First-principles data

formula, system, theory, remark, shortest distance from the molecule's Hf to an inhibitor's O [Å], "z(Hf, precursor) − z(top heavy atom, undisturbed layer) [Å]", adsorbate net charge from Bader analysis [e]
"disordered RuO2 layer on Ru(0001), with 3.8 OH per nm² (a model of ruthenium's native oxide)", "tetrakis(dimethylamido)hafnium adsorbed on a full inhibitor layer of acetylacetone (enol) (bound by Hacac + OH* → C5H7O2* + H2O; 2.5 per nm²), 1.57 nm² cell", r2SCAN+rVV10, its electronic state is in doubt; one patch of a glass that a learned potential made, 2.10, -0.4, 0.77